First-principles data

reaction SiH2CH3* → CH3* + SiH2* on Ni-terminated δ-Ni2Si(100) (axes b < a < c)
functional: optB88-vdW//rev-vdW-DF2
remark: not checked against measurements
energy change of the surface reaction, each species adsorbed on its own: 0.80 eV

bare a-Al2O3, Cl atom (in Cl3Hf; bonded to Hf, and to Al of the surface) of reacted HfCl4 (split into Cl3Hf (on Al and O) and Cl (on Al)), surface coverage 0.90 nm⁻²
functional: PBEsol ΔSCF on r²SCAN+rVV10 geometries
remark: its lab check passed, but had no case like this; one small patch, and a learned potential made the glass; other products may be lower
Cl 2p3/2 binding energy (referenced to the vacuum level of the adsorbate-free surface, calibrated to one measured line): 206.09 eV

hydrogenated amorphous silicon carbide (SiC:H) with 42% H (modelled as Si40C44H60), reaction Si-Si + NH3 → Si-NH2 + H-Si of one molecule with one Si-Si bond, at one 2.39 Å bond picked for a low product, with the attacked Si bonded to 1 H, 2 C and 1 Si, and the leaving Si to 2 C and 2 Si at angles of 95°, 115° and 130° to the bond
functional: r²SCAN on r²SCAN+rVV10 geometries
remark: barely checked against measurements; the glass is a bond-switching model; other bonds change too; probably about 0.2 eV too low, to judge by coupled cluster on molecules
relative TS energy ΔETS (w.r.t. the gas-phase reactant and guest-free glass): 3.50 eV
E_act with respect to the molecule's most favorable state next to the bond: 3.35 eV

TiAl3 [I4/mmm], vacancy-mediated La diffusion, occupying the Al lattice site, associated with a missing Al atom
functional: RPBE on r²SCAN geometries
remark: the same calculation in r2SCAN missed its lab check
diffusion activation energy at constant vacancy concentration: 0.75 eV

pair of neutral He and Ta atoms in vacuum, lowest-lying state found, central collision (b = 0), energy in the centre-of-mass frame
functional: scalar-relativistic CCSD(T)
remark: not checked against measurements
closest-approach distance at 300 eV: 0.4689 Å
closest-approach distance at 1000 eV: 0.2959 Å
closest-approach distance at 3000 eV: 0.1822 Å

the gas-phase dissociative electron attachment e⁻ + RuO3F2 → RuO2F2⁻ + O
functional: r²SCAN-D4//ωB97X-D3(BJ)
remark: not checked against measurements
minimum energy thermochemically required for the reaction at 0 K: -0.43 eV

gaseous tetramethoxotitanium (Ti(OMe)4), Ti atom (bonded to 4 O), free gas-phase molecule
functional: PBEsol ΔSCF on r²SCAN+rVV10 geometries
remark: less sure for a transition metal in a compound
Ti 2p3/2 binding energy shift relative to Ti bonded to 4 Cl in gas-phase TiCl4: -2.24 eV

[Co(C2H6O2)(H2O)4]²⁺(aq), octahedral, quartet, ligand bound by 2 alcohol OH, protonated at coordinated alcohol O ×2; ligand, in any protonation state: ethylene glycol
functional: ωB97M-V/SMD//B3LYP-D4 with no outer waters
IAO net charge q(Co): 1.43 e
intrinsic atomic orbital charge on the ethylene glycol ligand: 0.18 e
average intrinsic atomic orbital (IAO) charge per coordinated water molecule: 0.09 e
most positive IAO partial charge among the hydrogen atoms: 0.437 e
Co spin population: 2.80